Simulation summary

At the r²SCAN level, the (021) surface plane of orthorhombic barium metaniobate in C222_1, no. 20 shows a surface energy of 1.00 J/m².
At the r2SCAN+rVV10 level, the (0001) surface plane of ZrCsTe2 in R-3m, no. 166 shows an electron work function of 1.87 eV.
At the r2SCAN+rVV10 level, Ag3VS4 in P-43m shows a bulk modulus B of 64 GPa.
At the r²SCAN level, Co3FeB4 in Pm, no. 6 shows a ρ of 7.46 g/cc, a decomposition energy (negative if stable) of 26 meV/atom, an E_coh of 5.71 eV/atom and an electronic DOS g(EF) of 0.27 per eV per atom.
At the r²SCAN level, the (131) surface of Fe5Co4Si in Cmmm shows a surface energy of 2.71 J/m².
According to r²SCAN, SnAl5Ga2Mn6 in P4/nmm, no. 129 has a mean specific surface energy of the Wulff polyhedron of 0.62 J/m², a percentage of total facet area from the dominant form in the equilibrium morphology of 71 %, a flatness of the Wulff construction of 4.69, an elongation of the Wulff polyhedron of 1, a Wulff shape sphericity Ψ of 0.63 and a nanoparticle formation energy (size 5 nm) of -0.124 eV/atom.
According to r²SCAN, a neutral vacancy on the iron sublattice (V_Fe) in Al4Fe3Mn in P4/mmm, no. 123 (Fe-rich) has an energy of formation of 1.37 eV.
At the LDA against the same mixture relaxed again level, Co11Ga in P-3m1 (compare: mixture) shows a ΔE_LDA vs. competing-phase mixture of 25 meV/atom.
At the r²SCAN level, Pt3CuAl in Cmcm shows an atomic volume of 14.1 A^3/atom.
At the HSE level, OsRuTe4 in P2_1/c, no. 14 shows a calculated minimum vertical gap between the valence and conduction bands of 0.70 eV and a calculated E_gap with SO coupling of 0.45 eV.
According to r²SCAN, Sc3CuO6 in Ia-3, no. 206 has an atomic volume of 11.4 A^3/atom.
According to r²SCAN, ZnLaAsO in P6_3mc, no. 186 has a ρ of 6.24 g/cc, a decomposition energy (negative if stable) of 73 meV/atom and an E_coh of 4.78 eV/atom.
At the r²SCAN level, the (311) surface plane of KBiO3 (potassium bismuthate) in Fd-3m, no. 227 (remark: may be polar) shows a surface energy of 0.80 J/m².
According to r²SCAN, the (10-10) surface plane of AlAg5 in P-62m, no. 189 has a surface energy of 1.08 J/m².
At the HSE level, InAlSb2 in Pmc21 shows a calculated bandgap of 1.16 eV.
At the r²SCAN level, the (100) surface plane of Mg23Sb2Se15S8 in P1, no. 1 (remark: may be polar) shows a surface energy of 0.68 J/m².